Computed values

A surface Ti atom (bonded to 8 Si, and to N of the adsorbate; 0.1 Å above the adsorbate-free surface's top heavy atom) beside reacted ZrCp(NMe2)3 (split into C9H17N2Zr (on Si and Ti) and C2H6N (on Ti)) on bare TiSi$_2$ (001) substrate (C54 phase) (at a coverage of 0.64/nm²) was studied in RPBE ΔSCF on r²SCAN+rVV10 geometries (remark: its lab check passed, but had no case like this; the thin slab distorts; the surface is metastable, as it has a lower form; other products may be lower), where its XPS chemical shift of Ti 2p3/2 from the substrate component equals 0.70 eV.
A surface Ti atom (bonded to 2 F and 4 O, and to O of the adsorbate; 1.5 Å below the adsorbate-free surface's top heavy atom) beside intact adsorbed EtOH on fluorine-passivated anatase TiO$_2$(101), 5.2 terminal + 5.2 bridging F per nm² (at a coverage of 0.86/nm²) was studied in PBEsol ΔSCF on r²SCAN+rVV10 geometries (remark: its lab check passed, but had no case like this; less sure, as electrons probably drifted into a level that the hole pulls down; less sure for a transition metal in a compound), where its XPS chemical shift of Ti 2p3/2 from the substrate component equals 0.66 eV.